DFT results

Compound	Space group	Theory	Remark	Result
BaAu₂S₂	I4₁/amd	r2SCAN+rVV10	-	theoretical density 7.52 g/cm³; ΔE vs. competing phases -37 meV/atom; E_coh per atom 4.27 eV/atom
KSr₆	R3̄	DFT (r2SCAN)	-	cell volume per atom 58.2 Å3/atom
tetradymite-type Sb₂Te₂Se	R3̄m	r2SCAN+rVV10	-	κ_lat along the a axis at 300 K from the phonon Boltzmann equation in r2SCAN 2.54 W/mK; r2SCAN lattice thermal conductivity κL in the b direction at 300 K from the phonon Boltzmann equation 2.54 W/mK; r2SCAN BTE lattice thermal conductivity along c at 300 K 0.68 W/mK; MFP below which phonons contribute 50% of κ_lat at 300 K (r²SCAN, BTE) 21.2 nm; isotopically pure average lattice thermal conductivity at 300 K (r2SCAN, BTE) 1.93 W/mK; τ_4ph⁻¹/τ_tot⁻¹ for heat-carrying modes (r2SCAN-BTE, T = 300 K) 9.5 %
ScFe₆Ga₆	Immm	phonons alone in PBEsol, with the spins held in order, at 300 K	-	electronic mean free path ℓ (300 K, phonon scattering only) 7.1 nm; ρph(300 K) 24.22 uOhm cm
Mg2CdSe3	Cc	hybrid DFT (HSE06)	-	phonon thermal conductivity along a at 300 K from the BTE with HSE06 force constants 6.52 W/mK; BTE-calculated LTC along the b axis at 300 K using HSE06 5.68 W/mK; κL along c at 300 K (HSE06, phonon BTE) 6.48 W/mK; mean free path above which phonons carry half of the heat at 300 K (Boltzmann transport, HSE06) 138.5 nm; average isotopically pure lattice thermal conductivity at 300 K (BTE, HSE06) 6.33 W/mK; relative weight of the four-phonon channel in the scattering of phonons that carry heat, from HSE06-based Boltzmann transport at 300 K 14.0 %
TbNb₆Sn₆	P6/mmm	DFT (r2SCAN)	4f moments left out	magnetization M 0.00 μ_B/atom
Sr₄Cu₂O₇	C2/m	r2SCAN+U	-	calculated smallest valence-to-conduction band separation at the same k-point 0.85 eV
Bi₁₀Te₃	R3̄m	HSE06+D3	without scattering by electrons; metallic, and in good metals electrons carry most of the heat; the lattice part leaves out scattering by electrons, so may be too high	phonon thermal conductivity along a at 300 K from the BTE with HSE06 force constants 2.50 W/mK; BTE-calculated LTC along the b axis at 300 K using HSE06 2.50 W/mK; κL along c at 300 K (HSE06, phonon BTE) 1.83 W/mK; κph at 300 K along the most thermally conductive direction, from the BTE at the HSE06 level 2.50 W/mK; average isotopically pure lattice thermal conductivity at 300 K (BTE, HSE06) 2.28 W/mK